| compound | space group | case | theory | remark | surface energy [J/m²] |
|---|---|---|---|---|---|
| tetragonal InAgAuPd(100) surface | #119 | 8.3-Å-thick slab | r²SCAN | - | 1.02 |
| orthorhombic Nb11Hf(010) surface | #65 | 7.0-Å-thick slab | r²SCAN+SOC | doubtful: it includes the strain energy of another functional's geometry | 2.24 |
| tetragonal Ag4Pt5(110) surface | #139 | 12.0-Å-thick slab | PBEsol | - | 1.58 |
| tetragonal Pt4V(110) surface | #87 | 8.7-Å-thick slab | PBEsol | - | 2.52 |
| Nb2MoGe6 | C222 | (001) surface, 6.7 Å film | OFR2 | doubtful: it includes the strain energy of another functional's geometry | 1.82 |
| MgHf5Ir6 | Immm | (001) surface, 6.5 Å film | HSE06 | doubtful: it includes the strain energy of another functional's geometry | 2.25 |
| rhombohedral Bi2SnHg(11-20) surface | #166 | 4.4-Å-thick slab | HSE06 | doubtful: it includes the strain energy of another functional's geometry | 0.18 |
| rhombohedral Al4AgCo2(11-20) surface | #160 | 4.2-Å-thick slab | r²SCAN | doubtful: it includes the strain energy of another functional's geometry | 1.39 |
| rhombohedral HgCaI2(11-20) surface | #166 | 11.0-Å-thick slab | PET-OMat-S (machine-learned potential) | - | 0.15 |
| monoclinic AlGa2As3(010) surface | #9 | 10.4-Å-thick slab | r²SCAN | - | 0.66 |
| tetragonal CoFe4Zr5(110) surface | #123 | 4.4-Å-thick slab | r²SCAN | - | 1.72 |
| Sr2IrNiO6 | I4/m | (100) surface, 8.2 Å film | r²SCAN | - | 1.47 |
| Fe2Pd3Au | P4/mmm | (110) surface, 3.9 Å film | r²SCAN | - | 1.70 |
| ZnAl3 | P4/mmm | (110) surface, 10.0 Å film | HISS | doubtful: it includes the strain energy of another functional's geometry | 1.02 |
| tetragonal CuAg5(110) surface | #123 | 6.0-Å-thick slab | PET-OMat-S (machine-learned potential) | - | 0.86 |
| orthorhombic Au3Sc(100) surface | #59 | 7.2-Å-thick slab | HSE06 | doubtful: it includes the strain energy of another functional's geometry | 1.09 |
| tetragonal Ga2BaGe2(100) surface | #139 | 13.4-Å-thick slab | PBEsol | - | 0.60 |
| Nb6WPt | I4/mmm | (100) surface, 11.4 Å film | r²SCAN | - | 2.42 |
| monoclinic Zn2Pd8Pt(100) surface | #12 | 13.4-Å-thick slab | r²SCAN | - | 1.84 |
| half-Heusler IrTiAs(110) surface | - | 4.2-Å-thick slab | r²SCAN+SOC | - | 1.87 |
| trigonal Mg2SrH6(10-11) surface | #162 | 10.0-Å-thick slab | LAK | doubtful: it includes the strain energy of another functional's geometry | 0.49 |
| tetragonal PdGdSb2(100) surface | #129 | 8.8-Å-thick slab | r²SCAN | doubtful: it includes the strain energy of another functional's geometry | 0.91 |
| tetragonal Sc4Y5Mg(110) surface | #123 | 4.9-Å-thick slab | PBEsol | - | 1.05 |
| rhombohedral Ni2IrSc4(0001) surface | #166 | 21.5-Å-thick slab | LDA | doubtful: it includes the strain energy of another functional's geometry | 1.15 |